Q: What does DFT (r2SCAN) give for a Ga atom (neighbours O at 1.86, 1.87, 1.91 and 2.19 Å; H at 1.66 Å; nearest metal Zn at 3.03 Å; 1.66 Å from the defect) at an O vacancy holding one H (charge -1; as H on metal; the missing O was bonded to 2 In and 1 Zn; nearest metals In at 1.8 Å, In at 1.9 Å, Zn at 2.2 Å, Ga at 2.8 Å and Ga at 3.0 Å) in amorphous InGaZnO₄ (remark: not checked against measurements; a learned potential made the glass; the structure isn't a minimum in HSE06; it may ionize in a larger cell; metals trap two of the electrons, and in HSE06 such forms are almost never as stable as charge +1; without the cell's charged background, about 0.2 eV higher per unit of positive charge; with the core hole its sign may differ)?
A: The initial-state contribution to the Ga 1s binding energy shift from the average over Ga atoms in the defect-free film is 0.14 eV and the initial-state ΔBE(Ga 1s) vs. the same atom without the defect is -0.42 eV.

Q: What does DFT (r2SCAN) give for a Ga atom (bonded to 4 O; 3.90 Å from the defect) at interstitial H (charge -1; as a hydroxyl; nearest metals Ga at 2.4 Å, In at 2.6 Å, Ga at 2.6 Å, Ga at 2.9 Å and In at 3.2 Å) in amorphous In-Ga-O with In:Ga = 1:5 (remark: not checked against measurements; a learned potential made the glass; metals trap two of the electrons, and in HSE06 such forms are almost never as stable as charge +1; includes a lasting rearrangement of the glass; without the cell's charged background, about 0.2 eV higher per unit of positive charge; with the core hole its sign may differ)?
A: The initial-state contribution to the Ga 1s binding energy shift from the average over Ga atoms in the defect-free film is 0.17 eV and the initial-state ΔBE(Ga 1s) vs. the same atom without the defect is 0.07 eV.